Calculated properties

Within PBE, high quartz (silicon dioxide) is found to have a ΔE relative to C2/c of 2.30 meV atom⁻¹.